Calculated properties

We ran MACE-MPA-0+D3(BJ) (machine-learned potential) on HfGeO4 (Cmmm, #65) (shear strain of +1.8% between the [001] and [100] directions) (remark: without LO-TO splitting) and found that its highest zone-center phonon is 782 cm⁻¹.
We ran GGA-PBEsol on TaPO (P21/c, #14) and found that its volume is 13.9 Å³ per atom.
When Mg3Cd2O5 (I4/mmm) (+2.4% biaxial strain in the (100) plane) is calculated with GGA-PBE (remark: doubtful), the hole mass (harmonic mean over directions) is 0.678 m_e.
When C15 ZrV2 (-1.2% isotropic strain within the (001) plane) is calculated with LDA, the density of states within about 0.2 eV of the Fermi level is 1.670 states/eV per atom, the energy relative to the unstrained cell is 1.718 meV/atom and the mean in-plane stress, positive in tension is -1.414 GPa.
When t-HfO2 (at 12 GPa) is calculated with GW (G₀W₀@PBE), the computed smallest direct gap is 6.472 eV. Experiment gives HfO2 (phase not stated) at ambient pressure a smallest direct gap of 5.9 eV.
When Na3Zr3In2C2 (P-4m2) is calculated with revTPSS, the density of states within about 0.2 eV of the Fermi level is 0.568 states/eV per atom.
We ran GGA-PBE on NbPO5 (P4/nmm) (+6.75% shear strain between [001] and [100]) and found that its mean distance to the nearest neighbour is 1.603 Å, its shortest distance from O to its first shell of neighbours is 1.540 Å and its longest distance from O to its first shell of neighbours is 1.759 Å.
We ran LAK on BiScO3 (R3c, #161) (remark: doubtful: it includes the strain energy of another functional's geometry) and found that its formation energy is -2.60 eV per atom.